barium hafnium telluride BaHfTe3 [No. 62] / hybrid DFT (HSE06) / calculated electronic band gap: 0.35 eV
RbMg4AlV4Si16O48 [P-1] / DFT (r2SCAN) / net spin moment: 0.00 μB per atom
scandium manganese silicide ScMnSi [No. 189] / DFT (r2SCAN) / shear elastic modulus: 74 GPa / modulus of elasticity in tension: 176 GPa
ScGaO3 [Pna21], (010) surface / band alignment (HSE06, as a correction to r2SCAN) (remark: a learned potential puts a cut that couldn't be used 0.30 J/m² lower) / HSE06 conduction band offset relative to cubic SiC: 0.97 eV / valence-band discontinuity ΔEv seen by holes from cubic SiC (HSE06 hybrid functional): 2.18 eV / HSE06 barrier height min(Φe, Φh) from SiC (cubic) for the most stable surface orientation: 0.97 eV
protactinium iron boride PaFe4B [No. 191] / DFT (r2SCAN) / theoretical density: 9.89 g/cm^3 / E_hull (compound itself excluded from the hull): 59 meV per atom / cohesive energy per atom: 5.32 eV/atom / DOS at EF: 0.90 per eV per atom
Ti2Mo2Ru intermetallic [No. 139] / DFT (r2SCAN) / shear elastic modulus: 108 GPa / modulus of elasticity in tension: 278 GPa
brizziite (sodium antimonate) / r2SCAN+rVV10 / hole self-trapping energy: 0.94 eV / hole polaron level above the VBM: 2.56 eV
KNaCaLu4O8 [P21/m] / DFT (r2SCAN) / formation enthalpy: -3.29 eV/atom
AuIn3O6 [P-1] / DFT (r2SCAN) / net spin moment: 0.00 μB per atom
nickel zinc aluminum germanide Ni6Zn3Al2Ge3 [No. 206], (110) surface plane / RPBE / H adsorption energy (RPBE): -0.26 eV
zirconium beryllium silicide Zr3BeSi3 [No. 63] / DFT (r2SCAN) / net spin moment: 0.00 μB per atom
NbNi8 intermetallic [No. 139] / DFT (PBEsol) (remark: the magnetic order is undecided) / net spin moment: 0.10 μB per atom
calcium zinc oxide Ca3ZnO [No. 221] / DFT (r2SCAN) / net spin moment: 0.00 μB per atom
ε-Cu3Sn [No. 63], (010) surface plane / RPBE / O adsorption energy (RPBE): 1.18 eV / adsorption energy of OOH calculated with the RPBE functional: 3.74 eV / RPBE adsorption energy of O relative to that of OOH: -2.56 eV
ZrOs intermetallic [No. 221], (210) surface plane / DFT (r2SCAN) / vacuum work function: 3.84 eV
LiTlCu2Cd2In2S8 [Pmm2] / r2SCAN+rVV10 / incompressibility: 59 GPa
magnesium rhodium boride MgRh3B [No. 221], (210) surface plane / r2SCAN+rVV10 / vacuum work function: 4.50 eV
nickel diphosphide [No. 15], (100) surface plane / RPBE / adsorption energy of COOH calculated with the RPBE functional: -0.26 eV / adsorption energy of HCOO calculated with the RPBE functional: -0.26 eV / COOH adsorption energy minus HCOO adsorption energy using the RPBE functional: 0.00 eV
Fr2Si4O9 [P63/m] / DFT (r2SCAN) / calculated electronic band gap: 5.41 eV
nickel indium telluride NiInTe4 [No. 10] / r2SCAN+rVV10 / formation enthalpy: -0.20 eV/atom
Li3As4O12 [P-1] / DFT (r2SCAN) / formation enthalpy: -1.48 eV/atom
Y3GaS6 [Cmc21] / DFT (r2SCAN) / net spin moment: 0.00 μB per atom
lanthanum bismuth oxide La6Bi8O21 [No. 12], element: O, temperature: 1200, vacancies: 2 / PET-MAD corrected by r2SCAN, by classical dynamics / log10 O self-diffusivity (or upper limit) in MD simulations with a DFT-corrected force field at T = 1200 K and 2% O-site vacancy concentration: -5.32 cm²/s / logarithm of the oxygen ion conductivity (or its upper limit) at 1200 K with 2% vacancies on the oxygen sublattice: 0.20 log₁₀ of S/cm / Ea for O diffusion (2% O-site vacancies, DFT-corrected MLIP-MD): 0.49 eV
VW intermetallic [No. 221], (110) surface plane / DFT (PBEsol) / γ_surf: 3.21 J m-2
S1 Se2 Ta7 [No. 8] / r2SCAN+rVV10 / V/N: 18.5 Å³/atom
As3 Sc4 Te1 [No. 65] / DFT (r2SCAN) / net spin moment: 0.00 μB per atom
strontium ruthenium tantalum oxide Sr2RuTaO6 [No. 14] / DFT (r2SCAN) / largest local moment: 0.61 μB / net magnetization: 0.09 T / energy of the lowest non-ferromagnetic order relative to the ferromagnetic state: 17 meV per magnetic atom
Li3Mg24Zn8Al3HfO40 [P3] / DFT (r2SCAN) / formation enthalpy: -2.62 eV/atom
ThMnCu4 [F-43m] / DFT (r2SCAN) / V/N: 15.5 Å³/atom
beryllium aluminate [No. 227], (311) surface plane / DFT (r2SCAN) (remark: may be polar) / γ_surf: 2.01 J m-2
ordered Hg0.25Cd0.75Te [No. 215] / DFT (r2SCAN) / electronic contribution to the dielectric constant from r2SCAN: 8.77
As1 Rb1 S3 [No. 71] / r2SCAN+rVV10 / net spin moment: 0.00 μB per atom